First-principles data

Within PBEsol, the (11-20) surface of SnGe3 in P3m1 (4.2 Å film, hydrogen-capped) is found to have an ionization potential of 5.36 eV. The (100) surface of Na4ZrCO6 in C2 (14.0 Å film) was studied in PBE, where its ionization potential equals 4.42 eV.